1. TaTi3P2 (I4mm): DFT-HSE06 bulk modulus 190 GPa
2. ScB3N4 (Cm): GFN1-xTB (tight binding) shear modulus (VRH average) 50.74 GPa, Hill Young's modulus EH 130.0 GPa, Voigt-Reuss-Hill Poisson ratio ν_VRH 0.281, polycrystalline P-wave velocity 7.366 km/s, shear sound speed (polycrystalline) 4.068 km/s
3. wurtzite boron phosphide: DFT-HSE06 theoretical VBM–CBM gap 1.67 eV; vs experiment: BP (zinc blende, F-43m): band gap 2.0 eV
4. BaCu2SiSe4 (I222): r²SCAN-L theoretical VBM–CBM gap 0.97 eV; vs experiment: BaCu2SiSe4 (trigonal): band gap 2.62 eV (single crystal)
5. Ta2NbN3 (P-6), +0.75% isotropic strain within the (0001) plane: DFT-PBEsol density of states N(E) averaged over approximately EF ± 0.2 eV 0.111 states/eV per atom, strain-induced change in total energy 2.466 meV/atom, mean in-plane stress (negative in compression) 4.901 GPa
6. InGa3P2As2 (P3m1): DFT-PBEsol formation energy -0.29 eV per atom
7. Sr2RuS4 (I4/mmm): HSE12 density of states N(E) averaged over approximately EF ± 0.2 eV 0.209 states/eV per atom
8. ScTiP2 (P4/mmm): RPA@r²SCAN formation energy -1.33 eV per atom
9. β-copper pyroarsenate, -1.6% uniaxial deformation along [001]: DFT-r2SCAN maximum distance from Cu to its first-shell neighbors 1.983 angstrom, avg. transverse strain εT 0.551 %
10. manganese molybdate (MnMoO4) (P4/nbm), using the CaMoO4 cell parameters: LAK highest spin moment of any atom 4.609 μB
11. Sr2HfO4 (I4/mmm), under 15 GPa pressure: HSEsol theoretical minimum direct band gap 5.325 eV
12. TiWRu3Co3 (P-4m2): MACE-MPA-0 (machine-learned potential) elastic modulus C44 141.0 GPa, Voigt-Reuss-Hill Poisson ratio ν_VRH 0.308, polycrystalline P-wave velocity 5.948 km/s, shear sound speed (polycrystalline) 3.134 km/s, elastic Debye temperature θD 442.3 K
13. Y4Pt3Ga (Pmm2), +1% biaxial strain in the (001) plane: DFT-PBEsol cell volume per atom 22.0 Å^3/atom
14. NaGaGeO4 (I-4): PBEsol+D3 cell volume per atom 14.2 Å^3/atom
15. PbZr5C3Ge3 (P3m1): DFT-PBEsol formation energy -0.05 eV per atom
16. CsAuMnTe2 (Cmme), spins parallel: DFT-HSE06 theoretical VBM–CBM gap 1.87 eV
17. Rb2MgCdF6 (Fm-3m), -1% isotropic strain within the (001) plane: HSE06+BSE exciton binding energy (lowest direct state) 1.669 eV, energy of the first bright exciton 6.103 eV, index of refraction at 589 nm (excitons included) 1.556
18. BaSrZr2O6 (R3m): HISS theoretical VBM–CBM gap 5.70 eV
19. Tl3SeO3F3 (R3m): SevenNet-0 (machine-learned potential) lowest q = 0 optical phonon frequency ν_opt (minus sign if imaginary) -65.85 cm^-1
20. aluminum tetraoxycarbide (Al4CO4) (Cmc2_1), +1% [100] uniaxial strain, lateral dimensions fixed: DFT-r2SCAN photon energy at which the absorption coefficient reaches 10 μm⁻¹ 5.609 eV, reflectivity at 589 nm 8.394 %, refractive index at 589 nm 1.816, optical extinction coefficient at a wavelength of 589 nm 0.000, refractive index at 193 nm 2.268, optical extinction coefficient at a wavelength of 193 nm 0.418; vs experiment: unstrained Al4CO4 (orthorhombic): refractive index 1.985 (at 589 nm, least principal value)
21. TiVGe (I4/mmm): MACE-MPA-0 (machine-learned potential) formation energy -0.57 eV per atom
22. PbMn2Cl6 (P-31m), +2% uniaxial deformation along [0001]: vdW-DF2 highest spin moment of any atom 4.392 μB, magnetocrystalline anisotropy energy (MAE, easy axis positive) -0.047 meV/atom, magnetocrystalline anisotropy energy density (positive for an easy axis) -0.305 MJ/m³, orbital moment of the most magnetic element 0.006 μB
23. C14H30Cl2N4O8 (P1): M05-2X theoretical VBM–CBM gap 8.76 eV
24. Cu (Fm-3m): MACE-MPA-0 (machine-learned potential) shear modulus (VRH average) 45.75 GPa, Hill Young's modulus EH 122.9 GPa, elastic modulus C11 157.6 GPa, elastic modulus C12 117.4 GPa, elastic modulus C44 78.57 GPa, Voigt-Reuss-Hill Poisson ratio ν_VRH 0.343; vs experiment: shear modulus 48.3 GPa (293 K, isotropic aggregate), Young's modulus 124 GPa (fcc), C11 168 GPa (single crystal, 300 K), C12 125 GPa (fcc), C44 75 GPa (cubic, single crystal, 298 K), Poisson's ratio 0.355 (polycrystal, 300 K)
25. Zn6Te5Se (C2/m): DFT (LDA) formation energy -0.20 eV per atom
26. Sr2In2Se5 (Ima2): B1WC theoretical VBM–CBM gap 0.96 eV
27. HfZr2TiO8 (C222), +3% isotropic strain within the (010) plane: DFT-PBEsol unit-cell edge length a 5.723 angstrom, cell parameter along the b axis 10.01 angstrom, unit-cell parameter c 5.730 angstrom, ρ 5.430 g/cm3, average distance from each atom to its closest neighbor 2.025 angstrom, shortest O nearest-neighbour distance 1.981 angstrom
28. Tl2SiS3 (C2/m): DFT-PBEsol lowest q = 0 optical phonon frequency ν_opt (minus sign if imaginary) 13.73 cm^-1, average high-frequency dielectric constant 7.424, static refractive index n(0) averaged over directions 2.725
29. SrMoS3 (Pm-3m): DFT-PBEsol formation energy -1.05 eV per atom
30. Cs6BiSbSe6 (R3m): PET-OMAD-S (machine-learned potential) formation energy -0.92 eV per atom
31. Ti3Ni3Ge2Si (Imm2): DFT-r2SCAN (remark: doubtful) me* 0.91 m₀
32. ScTiPbN (P-3m1), on the lattice of ScTiSnN: DFT-r2SCAN bulk modulus 144 GPa